Computed values

An O atom (bonded to 2 Ga and 1 Zn at 1.83 to 1.92 Å) in low-density non-crystalline InGaZnO4 (mass density 5.53 g/cm³) (defect-free, quenched sample 2) was studied in LAK on r²SCAN geometries (remark: such values missed their lab check; a learned potential made the glass), where its ¹⁷O QCC (C_Q) equals 5.67 MHz.